Computed values

A C atom (in a molecule with no bond to the surface; bonded to 3 H and C) of intact adsorbed EtSH on SiO₂ (amorphous, 4.1 surface OH per nm²) (coverage = 0.69/nm2) was studied in r²SCAN ΔSCF on r²SCAN+rVV10 geometries (remark: its lab check passed, but had no case like this; one small patch, and a learned potential made the glass; the surface is metastable, as it has a lower form), where its core-level C 1s binding energy (from the vacuum level of the adsorbate-free surface, calibrated to one measured line) equals 290.09 eV.
An interstitial carbon atom in zinc blende Ge₀.₅Si₀.₅ was studied in r²SCAN with HSE06 band edges (remark: a lower state may be missing; such peaks were too low in GaN), where its emission peak if radiative (electron capture at charge +1) equals 0.60 eV.
molybdenum atom replacing tungsten in a free-standing 2H-WS₂ monolayer was studied in DFT-HSE06, where its most stable charge with Fermi level in mid gap equals 0.00 e and its only stable charge equals 0.00 e.
Mo(111) with one Mo atom 0.7 Å below the surface replaced by Si was studied in r²SCAN+rVV10 on rescaled rev-vdW-DF2 geometries (remark: the same calculation in rev-vdW-DF2 missed its lab check on pure metals), where its substitution energy (Si taken from solid Si, Mo returned to solid Mo) equals -1.28 eV and its segregation energy (from the like site 5.2 Å deep, negative if this site is favored) equals -1.18 eV.
Within ωB97M-V/SMD//B3LYP-D4 with no outer waters, [Ni(H₂O)₆]²⁺ + C₇H₅O₂⁻ = [Ni(C₇H₅O₂)(H₂O)₅]⁺ + H₂O (aqueous) (ligand, in any protonation state: benzoate) (remark: this method missed its lab check; the method's mean absolute error on like measurements is 8.1 log units) is found to have a log10 of the binding constant at 25 °C of 7.9 and a standard Gibbs energy of reaction at 25 °C of -44.8 kJ/mol.
Within LAK, B2 RuSc (remark: not checked against measurements) is found to have a ballistic conductance per area (across the (001) plane) of 1.00 ×10¹⁵ S/m², a ballistic conductance per area (across the (110) plane) of 1.14 ×10¹⁵ S/m², a ballistic conductance per area (across the (111) plane) of 1.19 ×10¹⁵ S/m² and a ballistic conductance per area (mean over all planes) of 1.12 ×10¹⁵ S/m².
Within r²SCAN on HSE06 geometries, substitutional manganese on the hafnium site in monoclinic HfO₂ (No. 14) (charge +1, spin 2, about C1 symmetry, nucleus: Hf with 7 O at 2.04 to 2.22 Å, 3.1 Å from the atom with the most spin) (remark: hardly checked against measurements for such a metal; the ground state is unsure; the isotropic part lacks core polarization) is found to have an isotropic ¹⁷⁷Hf hyperfine coupling a of 6.28 MHz and an axial ¹⁷⁷Hf hyperfine coupling b (A∥ = a + 2b) of 0.39 MHz.
The reaction GeH4(g) → GeH3* + H* (dissociative adsorption) at the two atoms of one dimer (bare Si and bare Si) on clean Si₀.₂₅Ge₀.₇₅(001)-(2×1) strained to Si (−3.0%) (lateral cell area of 2.36 nm²) was studied in RPBE//r²SCAN+rVV10 (remark: r2SCAN+rVV10 missed its lab check on barriers; one random arrangement of the alloy; other bonds change too; the saddle covers only part of the step), where its activation barrier (from the adsorbed state) equals 0.39 eV and its transition-state energy (relative to the separated reactants) equals 0.56 eV.
Within B3LYP-D4/C-PCM, the second transition state in the aqueous cleavage of the Si-O bond of Si(OSi(OH)3)(OH)2-OSi(OH)3 (a cluster model of SiO2) by HF (3 further explicit waters, etchant at 1 mol/L, associative path; at this point: H transfer) is found to have a Si-O distance (bond to the leaving group) of 1.861 Å and a magnitude of the imaginary frequency of 428 cm-1.
Within rev-vdW-DF2, *CH₃CHNCH₃ → *CH₃CNCH₃ + *H over Cu(111) is found to have a C-H distance in the transition state (breaking bond) of 1.59 Å, a magnitude of the transition state's imaginary frequency (rigid slab) of 965 cm-1, a net Bader charge on the adsorbate in the transition state of -0.28 e and a zero-point correction to the forward barrier of -0.18 eV.
Within PBEsol on rescaled r²SCAN geometries, a free-standing 0.43 nm diameter [100] nanowire of RhSi (Pnma) (6 atoms per repeat, as Rh3Si3) (remark: this method missed its lab check on elements' work functions; partly reconstructed from the ideal cut) is found to have a work function of 3.95 eV.
Within DFT-r2SCAN, an O vacancy near the interface of Hf0.5Zr0.5O2/SiO2 on Si(001) (4.7 Å into the amorphous Hf0.5Zr0.5O2 from interface 3, the second interface of SiO2 with Hf0.5Zr0.5O2, at a site bonded to 2 Hf + 1 Zr) (remark: one site in one model; the glass itself may hold the carrier; includes a wider rearrangement of the stack; not converged with the cell's size; a lower structure may be missing; the same calculation in HSE06 missed its lab check) is found to have a transition level above valence band of Si (+2/0) of 0.72 eV.
the gas-phase reaction SnMe(NMe2)3 → SnHMe(NMe2)2 + MeN=CH2 was studied in ωB97M-V//PBE0-D3(BJ) (remark: not checked against measurements), where its reaction enthalpy at 298 K equals 99.7 kJ/mol, its Gibbs energy of reaction at 298 K and 1 bar equals 47 kJ/mol, its Gibbs energy of reaction at 500 K and 1 bar equals 8 kJ/mol and its Gibbs energy of reaction at 700 K and 1 bar equals -29 kJ/mol.
gaseous ReO2F3 (name: trifluorodioxorhenium) was studied in binary-encounter-Bethe (BEB) theory on Hartree-Fock orbitals with an ωB97M-V threshold (remark: not checked against measurements; Hartree-Fock's electronic state may differ from DFT's), where its total electron-impact ionization cross section at 200 eV equals 7.74 Å², its total electron-impact ionization cross section at 500 eV equals 5.18 Å² and its total electron-impact ionization cross section at 1000 eV equals 3.32 Å².
In experiments on Ti (hcp, P63/mmc), the work function is 4.33 eV. Ti(01-19) surface (No. 194) (non-reconstructed, misoriented from the (0001) plane) was studied in r²SCAN+rVV10 on rescaled PBEsol geometries (remark: not checked against measurements; run without spin, though a magnetic state lies lower), where its work function equals 4.18 eV.
Within TASK, Ga-on-Al substitutional defect near the amorphous Al₂O₃/amorphous InGaZn₄O₇ heterointerface (4-coordinated site (all O) in amorphous Al₂O₃, 5.2 Å away from interface 1) (remark: one site in one model; shallow levels aren't counted) is found to have a stable charge across the gap of amorphous InGaZn4O7 of 0.00 e.